DFT results

## BaAuSn(100) slab [Imm2, No. 44], 7.4 Å slab
r²SCAN results
γ_surf: 0.7 J m⁻²

## Na3Bi(10-10) slab [P-3c1, No. 165], 13.5 Å slab
vdW-DF2 results
remark: doubtful: it includes the strain energy of another functional's geometry
γ_surf: 0.4 J m⁻²

## ordered Hg0.5Zn0.5S(010) slab [Cm, No. 8], 9.8 Å slab
MACE-MPA-0 (machine-learned potential) results
γ_surf: 0.2 J m⁻²

## Pd2AuAg2In2(100) slab [C2/m, No. 12], 9.1 Å slab
HSE06 results
remark: doubtful: it includes the strain energy of another functional's geometry
γ_surf: 1.0 J m⁻²

## CsLiCdO2(010) slab [P-1, No. 2], 5.6 Å slab
PBEsol results
γ_surf: 0.5 J m⁻²

## ZrNiGe [P4/nmm], (100) surface, 13.3 Å film
rev-vdW-DF2 results
remark: doubtful: it includes the strain energy of another functional's geometry
γ_surf: 2.3 J m⁻²

## LaCu2P2 [P-3m1], (10-11) surface, 12.1 Å film
HSE06 results
remark: doubtful: it includes the strain energy of another functional's geometry
γ_surf: 0.6 J m⁻²

## Hf3TiBi2P2(11-20) slab [P3m1, No. 156], 3.8 Å slab
GAM results
remark: doubtful: it includes the strain energy of another functional's geometry
γ_surf: 0.8 J m⁻²

## rhombohedral Ni3Se2 [R32], (0001) surface, 4.7 Å film
MACE-MPA-0 (machine-learned potential) results
γ_surf: 1.0 J m⁻²

## HfNi7As2(100) slab [I4/mmm, No. 139], 5.6 Å slab
PET-OMAD-S (machine-learned potential) results
γ_surf: 1.8 J m⁻²

## In2STe2(100) slab [Imm2, No. 44], 6.5 Å slab
HSE12 results
remark: doubtful: it includes the strain energy of another functional's geometry
γ_surf: 0.3 J m⁻²

## Tb2Pd2In(100) slab [P4/mbm, No. 127], 3.8 Å slab
MACE-MPA-0 (machine-learned potential) results
γ_surf: 1.1 J m⁻²